Calculated properties

DFT-r2SCAN predicts that TiTa3Si2(001) surface (space group Cmmm) has a surface energy per unit area of 2.8 J/m2.

DFT-r2SCAN predicts that SrY2Rh9(01-18) surface (space group R-3m) has a surface energy per unit area of 1.8 J/m2.

r2SCAN+rVV10 gives RhZnSb(111) surface (space group F-43m) a surface energy per unit area of 1.1 J/m2.

DFT-r2SCAN predicts that KIn4(101) surface (space group I4/mmm) has a surface energy per unit area of 0.5 J/m2.